First-principles data

1. InGaZnO4 (indium gallium zinc oxide) in P2/m, #10, Si–vacancy defect pair (SiGa–VIn), Ga and Zn ordered in rows, charge -2, C1 symmetry, local vibrational mode: the 2nd highest of 4, mainly a stretch of O-Si: DFT-r2SCAN (remark: its lab check passed, but had no case like this) isotope shift of the harmonic wavenumber (³⁰Si in place of ²⁸Si at the defect's Si) -11.2 cm-1, isotope shift of the harmonic wavenumber (¹⁸O in place of ¹⁶O at an O 1.64 Å from the defect's Si) -25.0 cm-1
2. amorphous SiO2 surface with an OH density of 4.1 nm⁻², methoxo(methyl)bis(methylcyclopentadienyl)hafnium adsorbed on a full inhibitor layer of bis(dimethylamino)dimethylsilane (bound by SiMe2(NMe2)2 + H* → SiC4H12N* + C2H7N; 2.1 per nm²), less one molecule per cell,, supercell area of 1.45 nm²: transition-state theory on ωB97M-V//r2SCAN+rVV10 (remark: not checked against measurements; one patch of a glass that a learned potential made; the reference layer relaxed to a lower form; the slab has a lower form; with estimated vibrations) Arrhenius activation energy of molecular desorption (250 °C) 0.94 eV, log10 of the rate constant of molecular desorption in s⁻¹ (150 °C) 7.6, log10 of the rate constant of molecular desorption in s⁻¹ (250 °C) 9.7, log10 of the rate constant of molecular desorption in s⁻¹ (350 °C) 11.2